Calculated properties

gas-phase reaction GaH2F → GaH2 + F; ωB97M-V//PBE0-D3(BJ) (remark: not checked against measurements); bond dissociation enthalpy at 298 K: 550.9 kJ/mol; Gibbs energy of reaction at 298 K and 1 bar: 512 kJ/mol; Gibbs energy of reaction at 500 K and 1 bar: 485 kJ/mol; Gibbs energy of reaction at 700 K and 1 bar: 458 kJ/mol
uncovered (0001) face of cobalt, C atom (in C4H10Ga; bonded to 3 H and C; one of 2 alike) of reacted GaEt3 (split into C4H10Ga (on Co) and C2H5 (on Co)), surface coverage 1.19 nm⁻²; RPBE ΔSCF on r2SCAN+rVV10 geometries (remark: its lab check passed, but had no case like this; other products may be lower); core-level C 1s binding energy (from the Fermi level, calibrated to one measured line): 284.44 eV
a-SiO2 with 4.1 surface OH sites per nm², band of the antisymmetric C-H stretch of CH3 bonded to N (mixed with the antisymmetric C-H stretch of CH3 bonded to Si; the higher in wavenumber of 2 such; 2 modes per cell) at the reacting site after the step O-H* + SiMe3(NMe2) → O-SiMe2(NMe2)* + CH4, computational cell 1.5 nm² in area; rev-vdW-DF2 (remark: such values missed their lab check in r2SCAN+rVV10; one small patch, and a learned potential made the glass; the product may have lower forms); harmonic wavenumber (intensity-weighted mean): 3033 cm-1
amorphous phase of In-Ga-Zn-O with 2:1:1 cation stoichiometry, In atom (bonded to 6 O; 3.55 Å from the defect) at an O vacancy (charge +2; the missing O was bonded to 1 In and 2 Ga; nearest metals Ga at 2.3 Å, In at 2.5 Å, Ga at 2.6 Å, In at 3.1 Å and In at 3.6 Å); HSE06 on r2SCAN geometries (remark: such values missed their lab check, which had only other elements; a learned potential made the glass); quadrupole coupling C_Q of ¹¹⁵In: -234 MHz
a-HfO2 slab with 6.7 surface OH per nm², reaction C3H9OSi* + H2O → C3H10OSi + OH* at a full inhibitor layer of hexamethyldisilazane (bound by SiMe3(NHSiMe3) + H* → SiC3H9* + SiC3H11N; 2.5 per nm²), 1.19 nm² of surface per supercell; r2SCAN+rVV10 (remark: this method missed its lab check on layers' densities and losses; one patch of a glass that a learned potential made); activation barrier (from the adsorbed state): 1.08 eV; transition-state energy (relative to the separated reactants): 0.07 eV; reaction energy (from the separated reactants to the adsorbed products): -0.19 eV; reaction energy (from the separated reactants to the separated products): 0.47 eV; desorption energy of the gaseous product: 0.65 eV
an N vacancy near the interface of Si4O5N2 on Si(001), 1.7 Å into the amorphous Si4O5N2 from interface 1, at a site bonded to 3 Si; HISS (remark: one site in one model; a metastable level in HSE06; a lower state of another sort isn't counted; not converged with the cell's size; the same calculation in HSE06 missed its lab check); transition level above valence band of Si (0/-1): 0.39 eV
germanium, substitutional B impurity, lowest formation energy configuration for each q; HSE06 hybrid DFT; change in formation energy at a hydrostatic volume change of -1.5% (charge -1, Fermi level at the valence band top): -159 meV; change in formation energy at a hydrostatic volume change of +1.5% (charge -1, Fermi level at the valence band top): 152 meV; change in formation energy at -2% biaxial strain in the (001) plane (charge -1, Fermi level at the valence band top): -380 meV; change in formation energy at +2% biaxial strain in the (001) plane (charge -1, Fermi level at the valence band top): 82 meV; change in formation energy at -1% strain under uniaxial stress along [110] (charge -1, Fermi level at the valence band top): -135 meV; change in formation energy at +1% strain under uniaxial stress along [110] (charge -1, Fermi level at the valence band top): 21 meV
gaseous AgH, name: silver monohydride; ωB97M-V//ωB97X-D3(BJ); H 1s share of the orbital emptied by vertical ionization: 45 %; Ag 5s share of the orbital emptied by vertical ionization: 37 %; Ag 4d share of the orbital emptied by vertical ionization: 14 %; root-mean-square radius of the orbital emptied by vertical ionization: 1.5 Å